First-principles data

At the BEEF-vdW on rescaled rev-vdW-DF2 geometries level, a single Mn_Mo defect on a site 2.3 Å under the stepped (321) surface of Mo (remark: the same calculation in rev-vdW-DF2 missed its lab check on pure metals) shows a substitution energy (Mn taken from a free Mn atom, Mo returned to solid Mo) of -2.90 eV.
According to RPBE on rescaled rev-vdW-DF2 geometries, substitutional Br at a top-layer Co site of the Co/Si-terminated CoSi2(110) surface (structural relaxation displaces bromine from the site) (remark: the same calculation in rev-vdW-DF2 missed its lab check on pure metals) has a substitution energy (Br taken from gaseous HBr minus ½ H2, Co returned to ferromagnetic solid Co) of 0.53 eV and a segregation energy (from the like site 3.8 Å deep, negative if this site is favored) of -4.04 eV.
At the BEEF-vdW on rescaled rev-vdW-DF2 geometries level, Ni in place of one Si atom 1.4 Å below the Si-terminated MnP-type RhSi(011) surface (axes b < a < c) (remark: the same calculation in rev-vdW-DF2 missed its lab check on pure metals) shows a substitution energy (Ni taken from ferromagnetic solid Ni, Si returned to solid Si) of 2.34 eV and a segregation energy (from the like site 4.2 Å deep, negative if this site is favored) of -0.17 eV.
According to BEEF-vdW on rescaled rev-vdW-DF2 geometries, one Ta atom filling a single Rh vacancy 2.3 Å beneath the Al/Rh-terminated (110) facet of RhAl (remark: the same calculation in rev-vdW-DF2 missed its lab check on pure metals) has a substitution energy (Ta taken from solid Ta, Rh returned to solid Rh) of 2.68 eV and a segregation energy (from the like site 4.3 Å deep, negative if this site is favored) of -0.79 eV.
At the RPBE on rescaled rev-vdW-DF2 geometries level, substitutional P on one Si site 2.5 Å below the Si-terminated (112) surface of tetragonal MoSi2 (remark: the same calculation in rev-vdW-DF2 missed its lab check on pure metals) shows a substitution energy (P taken from gaseous PH3 minus 3/2 H2, Si returned to solid Si) of 0.21 eV and a segregation energy (from the like site 4.4 Å deep, negative if this site is favored) of -0.01 eV.
According to rev-vdW-DF2, one germanium atom incorporated on the niobium sublattice of NbSi2 at 4.1 Å below the silicon-terminated (10-12) face (remark: this method missed its lab check on pure metals) has a substitution energy (Ge taken from solid Ge, Nb returned to solid Nb) of 4.28 eV.
At the BEEF-vdW on rescaled rev-vdW-DF2 geometries level, Ga substituting for one Al atom at a depth of 2.7 Å in Al-terminated γ-TiAl(110) (orientation given in four-atom-cell notation) (remark: the same calculation in rev-vdW-DF2 missed its lab check on pure metals) shows a substitution energy (Ga taken from gaseous GaH3 minus 3/2 H2, Al returned to solid Al) of -1.41 eV and a segregation energy (from the like site 5.5 Å deep, negative if this site is favored) of 0.02 eV.
At the rev-vdW-DF2 level, the CsCl-type RuSi(110) slab with one Mo-for-Ru substitution 4.2 Å below its Ru/Si-terminated surface (remark: this method missed its lab check on pure metals) shows a substitution energy (Mo taken from solid Mo, Ru returned to solid Ru) of 1.10 eV.
At the r²SCAN+rVV10 on rescaled rev-vdW-DF2 geometries level, Cl-doped Ru(10-10) (one substitutional dopant, site 4.6 Å below the surface) (remark: the same calculation in rev-vdW-DF2 missed its lab check on pure metals) shows a substitution energy (Cl taken from gaseous HCl minus ½ H2, Ru returned to solid Ru) of 4.64 eV.
According to RPBE on rescaled rev-vdW-DF2 geometries, Nb in place of one Al atom 2.2 Å below the Al/Ir-terminated IrAl(110) surface (remark: the same calculation in rev-vdW-DF2 missed its lab check on pure metals) has a substitution energy (Nb taken from solid Nb, Al returned to solid Al) of 0.90 eV and a segregation energy (from the like site 4.4 Å deep, negative if this site is favored) of -0.64 eV.
At the rev-vdW-DF2 level, P-doped Pd(111) (one substitutional dopant, site 4.5 Å below the surface) (remark: this method missed its lab check on pure metals) shows a substitution energy (P taken from gaseous PH3 minus 3/2 H2, Pd returned to solid Pd) of -1.28 eV.
At the PBEsol on r²SCAN geometries level, Ru at an Ta site in a-Ta4N5 (site average) (remark: not checked against measurements; a learned potential made the glass) shows a substitution energy (against bulk Ru and bulk Ta) of 2.36 eV.
According to r²SCAN+rVV10 on rescaled rev-vdW-DF2 geometries, a single Ga_Ir defect on a site 0.7 Å under the stepped (211) surface of Ir (remark: the same calculation in rev-vdW-DF2 missed its lab check on pure metals) has a substitution energy (Ga taken from gaseous GaH3 minus 3/2 H2, Ir returned to solid Ir) of -3.10 eV and a segregation energy (from the like site 4.6 Å deep, negative if this site is favored) of -1.22 eV.
At the r²SCAN+rVV10 on rescaled rev-vdW-DF2 geometries level, Cl in place of one Ti atom 2.8 Å below the Si/Ti-terminated C54-TiSi2(131) surface (axes a < b < c, Cl relaxes off the site) (remark: the same calculation in rev-vdW-DF2 missed its lab check on pure metals; metastable, as a structure with a displaced host atom lies over 1 eV lower) shows a substitution energy (Cl taken from gaseous HCl minus ½ H2, Ti returned to solid Ti) of 5.29 eV.
At the RPBE on rescaled rev-vdW-DF2 geometries level, one In atom filling a single Si vacancy 4.9 Å beneath the Ni/Si-terminated (111) facet of NiSi (axes chosen so that b < a < c) (remark: the same calculation in rev-vdW-DF2 missed its lab check on pure metals) shows a substitution energy (In taken from gaseous InH3 minus 3/2 H2, Si returned to solid Si) of -0.38 eV.
At the RPBE on rescaled rev-vdW-DF2 geometries level, P-doped Rh(100) (one substitutional dopant, site 1.8 Å below the surface) (remark: the same calculation in rev-vdW-DF2 missed its lab check on pure metals; metastable, as the impurity lies lower away from the site) shows a substitution energy (P taken from gaseous PH3 minus 3/2 H2, Rh returned to solid Rh) of -0.40 eV and a segregation energy (from the like site 3.7 Å deep, negative if this site is favored) of -0.51 eV.
At the r²SCAN+rVV10 on rescaled rev-vdW-DF2 geometries level, substitutional In at a top-layer Si site of the Si-terminated TaSi2(10-12) surface (remark: the same calculation in rev-vdW-DF2 missed its lab check on pure metals) shows a substitution energy (In taken from gaseous InH3 minus 3/2 H2, Si returned to solid Si) of -1.51 eV and a segregation energy (from the like site 4.2 Å deep, negative if this site is favored) of -1.44 eV.
At the r²SCAN+rVV10 on rescaled rev-vdW-DF2 geometries level, substitutional Zn at a top-layer Al site of the Al-terminated Al3Ta(110) surface (remark: the same calculation in rev-vdW-DF2 missed its lab check on pure metals) shows a substitution energy (Zn taken from solid Zn, Al returned to solid Al) of 0.23 eV and a segregation energy (from the like site 5.3 Å deep, negative if this site is favored) of -0.23 eV.
At the BEEF-vdW on rescaled rev-vdW-DF2 geometries level, one boron atom incorporated on the silicon sublattice of ScSi at 2.1 Å below the scandium-terminated (010) face (axes c < a < b) (remark: the same calculation in rev-vdW-DF2 missed its lab check on pure metals; run without spin, though it may be magnetic) shows a substitution energy (B taken from gaseous BH3 minus 3/2 H2, Si returned to solid Si) of 0.04 eV.
According to rev-vdW-DF2, Mo-doped Al(111) (one substitutional dopant, site 4.7 Å below the surface) (remark: this method missed its lab check on pure metals) has a substitution energy (Mo taken from solid Mo, Al returned to solid Al) of -0.86 eV.
According to rev-vdW-DF2, Ti-doped Nb(110) (one substitutional dopant, site 4.6 Å below the surface) (remark: this method missed its lab check on pure metals) has a substitution energy (Ti taken from solid Ti, Nb returned to solid Nb) of 0.06 eV.
At the r²SCAN+rVV10 on rescaled rev-vdW-DF2 geometries level, B in place of one Si atom 5.6 Å below the Si-terminated ZrSi2(021) surface (axes c < a < b) (remark: the same calculation in rev-vdW-DF2 missed its lab check on pure metals) shows a substitution energy (B taken from gaseous BH3 minus 3/2 H2, Si returned to solid Si) of -0.48 eV.
At the PBEsol on r²SCAN geometries level, Nb at an Ti site in a-TiN (site average) (remark: not checked against measurements; a learned potential made the glass) shows a substitution energy (against bulk Nb and bulk Ti) of 1.01 eV.
According to PBEsol on r²SCAN geometries, In at an Ta site in a-Ta50Si20N30 (site average) (remark: not checked against measurements; a learned potential made the glass) has a substitution energy (against bulk In and bulk Ta) of 2.40 eV.